Calculated properties

Calculations on SbTe4 [C2/m] with r2SCAN, from the Fermi surface yield a mean plasma frequency in r2SCAN of 4.69 eV.
Calculations on tetragonal ZnCdTe₂ [I4̄2d, no. 122] with r2SCAN+rVV10 yield a magnetic moment of 0.00 μB/atom.
Calculations on trigonal Ho₃AsSeS [P3m1, no. 156] with r2SCAN+rVV10 yield a formation energy of -2.09 eV/atom.
Calculations on GaTaN2 [R3m] with hybrid DFT (HSE06) yield a magnetic moment of 0.00 μB/atom.